formula; space group; theory; D(E) averaged from about 0.2 eV below to about 0.2 eV above EF [states/eV per atom]
Ti₂Te₃; C2/m; LDA; 0.890